DFT results

At the r2SCAN level, Mg2Ag3Ga [P2/m] (remark: metallic, and in good metals electrons carry most of the heat) shows a bulk-to-shear modulus ratio of 3.07, a longitudinal sound velocity v$_L$ of 3.91 km/s, a transverse wave speed c$_T$ of 1.86 km/s, a mean sound velocity v$_m$ of 2.10 km/s, a θ$_D$ of 240 K and a glass limit of κ$_{lat}$ of 0.63 W m⁻¹ K⁻¹.

At the r2SCAN level, orthorhombic CaYO(BO$_3$) [Pnma] shows a bulk-to-shear modulus ratio of 2.04, a longitudinal sound velocity v$_L$ of 6.69 km/s, a transverse wave speed c$_T$ of 3.64 km/s, a mean sound velocity v$_m$ of 4.06 km/s, a θ$_D$ of 517 K and a glass limit of κ$_{lat}$ of 1.4 W m⁻¹ K⁻¹.

According to r2SCAN+rVV10, C6H11NO2 [P-1] has a bulk-to-shear modulus ratio of 2.35, a longitudinal sound velocity v$_L$ of 4.30 km/s, a transverse wave speed c$_T$ of 2.24 km/s, a mean sound velocity v$_m$ of 2.50 km/s, a θ$_D$ of 381 K and a glass limit of κ$_{lat}$ of 1.3 W m⁻¹ K⁻¹.

At the r2SCAN level, tetragonal tantalum molybdenum boride (TaMo$_2$B$_2$) [P4/mbm] (remark: metallic, and in good metals electrons carry most of the heat) shows a bulk-to-shear modulus ratio of 1.62, a longitudinal sound velocity v$_L$ of 7.00 km/s, a transverse wave speed c$_T$ of 4.07 km/s, a mean sound velocity v$_m$ of 4.52 km/s, a θ$_D$ of 591 K and a glass limit of κ$_{lat}$ of 1.6 W m⁻¹ K⁻¹.

At the r2SCAN+U level, Cr3V(PO4)6 [P1] shows a bulk-to-shear modulus ratio of 1.36, a longitudinal sound velocity v$_L$ of 6.34 km/s, a transverse wave speed c$_T$ of 3.86 km/s, a mean sound velocity v$_m$ of 4.27 km/s, a θ$_D$ of 551 K and a glass limit of κ$_{lat}$ of 1.5 W m⁻¹ K⁻¹.

According to r2SCAN, tetragonal ordered Mg$_{0.8}$Zn$_{0.2}$Ag [P4/mmm] (remark: metallic, and in good metals electrons carry most of the heat) has a bulk-to-shear modulus ratio of 2.45, a longitudinal sound velocity v$_L$ of 4.20 km/s, a transverse wave speed c$_T$ of 2.16 km/s, a mean sound velocity v$_m$ of 2.41 km/s, a θ$_D$ of 277 K and a glass limit of κ$_{lat}$ of 0.70 W m⁻¹ K⁻¹.

According to r2SCAN+rVV10, monoclinic BaGe$_3$Se$_4$ [Pm] has a bulk-to-shear modulus ratio of 1.62, a longitudinal sound velocity v$_L$ of 3.39 km/s, a transverse wave speed c$_T$ of 1.97 km/s, a mean sound velocity v$_m$ of 2.19 km/s, a θ$_D$ of 219 K and a glass limit of κ$_{lat}$ of 0.46 W m⁻¹ K⁻¹.

According to r2SCAN, SrLa4Pt4 [I4/m] (remark: metallic, and in good metals electrons carry most of the heat) has a bulk-to-shear modulus ratio of 2.46, a longitudinal sound velocity v$_L$ of 3.04 km/s, a transverse wave speed c$_T$ of 1.56 km/s, a mean sound velocity v$_m$ of 1.75 km/s, a θ$_D$ of 166 K and a glass limit of κ$_{lat}$ of 0.35 W m⁻¹ K⁻¹.

According to r2SCAN, hexagonal Zr$_3$NiRhAuZn$_3$ [P$\bar{6}$] (remark: metallic, and in good metals electrons carry most of the heat) has a bulk-to-shear modulus ratio of 2.78, a longitudinal sound velocity v$_L$ of 4.82 km/s, a transverse wave speed c$_T$ of 2.38 km/s, a mean sound velocity v$_m$ of 2.67 km/s, a θ$_D$ of 310 K and a glass limit of κ$_{lat}$ of 0.81 W m⁻¹ K⁻¹.

According to r2SCAN, tetragonal ordered Cs$_{0.25}$Na$_{0.75}$Li$_3$GeO$_4$ [I4/m] has a bulk-to-shear modulus ratio of 1.94, a longitudinal sound velocity v$_L$ of 5.93 km/s, a transverse wave speed c$_T$ of 3.28 km/s, a mean sound velocity v$_m$ of 3.65 km/s, a θ$_D$ of 486 K and a glass limit of κ$_{lat}$ of 1.4 W m⁻¹ K⁻¹.

At the r2SCAN level, orthorhombic ScFe$_2$BC [Cmcm] (remark: metallic, and in good metals electrons carry most of the heat) shows a bulk-to-shear modulus ratio of 1.74, a longitudinal sound velocity v$_L$ of 7.67 km/s, a transverse wave speed c$_T$ of 4.37 km/s, a mean sound velocity v$_m$ of 4.86 km/s, a θ$_D$ of 656 K and a glass limit of κ$_{lat}$ of 1.9 W m⁻¹ K⁻¹.

At the r2SCAN+U level, K2NiF6 [Fm-3m] shows a bulk-to-shear modulus ratio of 1.94, a longitudinal sound velocity v$_L$ of 3.65 km/s, a transverse wave speed c$_T$ of 2.02 km/s, a mean sound velocity v$_m$ of 2.25 km/s, a θ$_D$ of 275 K and a glass limit of κ$_{lat}$ of 0.72 W m⁻¹ K⁻¹.